Calculated properties

- MoRu in P-6m2: PET-MAD-S 1.6 (machine-learned potential) E<sub>f</sub> 0.08 eV/atom
- ScAlO<sub>3</sub> in #161, +0.8% equibiaxial strain in (0001): GGA-PBE calculated band gap 4.66 eV